When Ba2Au4ZnSn3 in P-4m2, No. 115 is calculated with r²SCAN, the nearest-neighbour Au–Sn distance is 2.73 Å, the nearest-neighbour Au–Zn distance is 2.73 Å and the nearest-neighbour Ba–Au distance is 3.63 Å.
When RbKSiTe2S in C2/m is calculated with r²SCAN+rVV10 shifted to the HSE06 gap, the long-wavelength refractive index is 2.10, the high-frequency dielectric constant ε∞ is 4.43, the RI at 589 nm is 2.22, the birefringence Δn at long wavelengths is 0.260, the birefringence at 589 nm is 0.347 and the direct optical absorption onset E_onset at 1 μm⁻¹ is 3.05 eV.
When CaU3P4 in Cmmm, No. 65 is calculated with r²SCAN, the nearest-neighbour U–P distance is 2.80 Å and the nearest-neighbour Ca–P distance is 2.90 Å.
We ran r²SCAN+U on CuNiFe4O8 in C2/m, No. 12 and found that its valence band effective density of states Nv at room temperature is 1.1e+20 per cm³, its energy separation to the next valence band of the same spin is 1.13 eV and its energy separation between the spin-up and spin-down valence-band maxima is 0.50 eV.
We ran r²SCAN+rVV10 on CsAgCuCl4 in P2_1/m, No. 11 and found that its atomic volume is 26.3 Å^3/atom.
We ran r²SCAN on BaScAu in P4/nmm, No. 129 and found that its electric field gradient Vzz at Ba is -4.41 ×10²¹ V/m², its asymmetry parameter η of the Ba EFG tensor is 0.00, its Ba NQCC (absolute value) is 25.1 MHz, its highest Ba NQR frequency is 12.6 MHz, its electric field gradient Vzz at Sc is 2.18 ×10²¹ V/m² and its asymmetry parameter η of the Sc EFG tensor is 0.00.
When ordered W0.5Mo0.5 in P4/nmm, No. 129 is calculated with r²SCAN, the electronic density of states N(EF) with SO coupling is 0.45 per eV per atom.
When Ag3NiPd3O8 in C2/m, No. 12 is calculated with r²SCAN+U, the nearest-neighbour Pd–O distance is 2.02 Å, the nearest-neighbour Ni–O distance is 2.05 Å and the nearest-neighbour Ag–O distance is 2.37 Å.
When LaTiBi3 in Pbcm, No. 57 is calculated with r²SCAN+rVV10, the nearest-neighbour Ti–Bi distance is 2.83 Å, the Bi–Bi nearest-neighbor distance is 3.18 Å and the nearest-neighbour La–Bi distance is 3.39 Å.
When Ca2ScZrSb4 in P2/m, No. 10 is calculated with r²SCAN+rVV10, the unscreened plasma frequency is 2.95 eV, the Fermi velocity vF (rms) is 5.93 ×10⁵ m/s, the ρ0λ product is 35.3 ×10⁻¹⁶ Ω m², the smallest intraband plasma frequency is 2.24 eV, the maximum plasma energy ħω_p is 3.26 eV and the ρ × λ (best axis) is 28.4 ×10⁻¹⁶ Ω m².
We ran r²SCAN on LiErO2 in I4_1/amd, No. 141 (remark: 4f levels left out) and found that its calculated energy gap is 5.03 eV.
When BiCuF6 in Fm-3m, No. 225 is calculated with r²SCAN, the first-order pressure coefficient of the electronic gap is -25.3 meV/GPa, the calculated band gap volume deformation potential is 2.22 eV, the calculated change in the smallest direct energy gap per unit volumetric strain is 2.22 eV, the d ln M/d ln V is 0.49 and the K is 87.7 GPa.
We ran r²SCAN on Ag5PS4Br2 in Amm2, No. 38 and found that its mh* along b is 0.97 m0, its m*h,a is 2.1 m0 and its hole effective mass along the c axis is 2.4 m0.
We ran r²SCAN on Ta6MnGa2 in P-62m and found that its D(EF) is 0.51 per eV per atom.
We ran r²SCAN on Zr3CoNiCuAl3 in P-6 and found that its stiffness coefficient c11 is 234 GPa, its stiffness coefficient c12 is 60.7 GPa, its stiffness coefficient c13 is 118 GPa, its stiffness coefficient c33 is 189 GPa and its stiffness coefficient c44 is 107 GPa.
We ran r²SCAN+rVV10 on RbK2IBr4 in C2/c and found that its calculated spin-orbit-corrected direct band-gap energy is 1.69 eV.